Simulation summary

Within r²SCAN+rVV10, an unsupported (101) nanosheet comprising 12 cationic layers of orthorhombic Pca21-Hf0.5Zr0.5O2 (P along c, Hf and Zr ordered on alternate planes, 1×2 in-plane supercell, transfer of 1 O²⁻ per 74 Å² from the negative side to the positive side) (remark: not checked against measurements) is found to have a spacing between cation layers 7 and 8 (counted from the polarization's positive face) of 1.810 Å, a spacing between cation layers 8 and 9 (counted from the polarization's positive face) of 1.824 Å, a spacing between cation layers 9 and 10 (counted from the polarization's positive face) of 1.809 Å, a spacing between cation layers 10 and 11 (counted from the polarization's positive face) of 1.882 Å and a spacing between cation layers 11 and 12 (counted from the polarization's positive face) of 1.670 Å.